Computed values

When a single Ta adatom at a close-packed step of Ni(100) is calculated with transition-state theory on RPBE (remark: the same calculation in r2SCAN+rVV10 missed its lab check on barriers; the adatom is metastable, as it's lower once it enters or rearranges the surface), the rate per path of hopping along the step's foot (25 °C) is 7300 s⁻¹, the rate per path of hopping along the step's foot (100 °C) is 380000 s⁻¹, the rate per path of hopping along the step's foot (250 °C) is 3.4e+07 s⁻¹ and the rate per path of hopping along the step's foot (400 °C) is 4.1e+08 s⁻¹.
We ran transition-state theory on RPBE with r²SCAN+rVV10's prefactor on a single bismuth adatom at a close-packed step of Cu(100) (remark: the same calculation in r2SCAN+rVV10 missed its lab check on barriers) and found that its rate per path of hopping along the step's foot (25 °C) is 4.4e+08 s⁻¹, its rate per path of hopping along the step's foot (100 °C) is 2.2e+09 s⁻¹, its rate per path of hopping along the step's foot (250 °C) is 1.4e+10 s⁻¹ and its rate per path of hopping along the step's foot (400 °C) is 4e+10 s⁻¹.
When a single copper adatom at a close-packed step of Au(100) is calculated with transition-state theory on RPBE with r²SCAN+rVV10's prefactor (remark: the same calculation in r2SCAN+rVV10 missed its lab check on barriers), the rate per path of hopping along the step's foot (25 °C) is 100000 s⁻¹, the rate per path of hopping along the step's foot (100 °C) is 3.5e+06 s⁻¹, the rate per path of hopping along the step's foot (250 °C) is 2e+08 s⁻¹ and the rate per path of hopping along the step's foot (400 °C) is 1.9e+09 s⁻¹.
When a single Zn adatom at an A step (with a square microfacet) of Hf(0001) is calculated with transition-state theory on RPBE with PBEsol's prefactor (remark: the same calculation in r2SCAN+rVV10 missed its lab check on barriers; the slab's magnetism may be an artefact), the rate per path of hopping along the step's foot (25 °C) is 3.2e+06 s⁻¹, the rate per path of hopping along the step's foot (100 °C) is 5.2e+07 s⁻¹, the rate per path of hopping along the step's foot (250 °C) is 1.3e+09 s⁻¹ and the rate per path of hopping along the step's foot (400 °C) is 7.4e+09 s⁻¹.
When a single tantalum adatom at a close-packed step of Rh(100) is calculated with transition-state theory on RPBE with PBEsol's prefactor (remark: the same calculation in r2SCAN+rVV10 missed its lab check on barriers), the rate per path of hopping along the step's foot (25 °C) is 0.030 s⁻¹, the rate per path of hopping along the step's foot (100 °C) is 20 s⁻¹, the rate per path of hopping along the step's foot (250 °C) is 33000 s⁻¹ and the rate per path of hopping along the step's foot (400 °C) is 2e+06 s⁻¹.
When the isolated Hf adatom on Ir(111) at an A step (square microfacet) is calculated with transition-state theory on RPBE with r²SCAN+rVV10's prefactor (remark: the same calculation in r2SCAN+rVV10 missed its lab check on barriers), the rate per path of hopping along the step's foot (25 °C) is 29 s⁻¹, the rate per path of hopping along the step's foot (100 °C) is 4500 s⁻¹, the rate per path of hopping along the step's foot (250 °C) is 1.4e+06 s⁻¹ and the rate per path of hopping along the step's foot (400 °C) is 3.5e+07 s⁻¹.
We ran transition-state theory on PBEsol on a single W adatom at an A step (with a square microfacet) of Pd(111) (remark: the same calculation in r2SCAN+rVV10 missed its lab check on barriers; the adatom is metastable, as it's lower once it enters or rearranges the surface) and found that its rate per path of hopping along the step's foot (25 °C) is 8.1e-05 s⁻¹, its rate per path of hopping along the step's foot (100 °C) is 0.18 s⁻¹, its rate per path of hopping along the step's foot (250 °C) is 1100 s⁻¹ and its rate per path of hopping along the step's foot (400 °C) is 150000 s⁻¹.
We ran transition-state theory on RPBE with r²SCAN+rVV10's prefactor on a single indium adatom at a close-packed step of W(110) (remark: the same calculation in r2SCAN+rVV10 missed its lab check on barriers) and found that its rate per path of hopping along the step's foot (25 °C) is 6.6e+08 s⁻¹, its rate per path of hopping along the step's foot (100 °C) is 3.3e+09 s⁻¹, its rate per path of hopping along the step's foot (250 °C) is 2e+10 s⁻¹ and its rate per path of hopping along the step's foot (400 °C) is 5.6e+10 s⁻¹.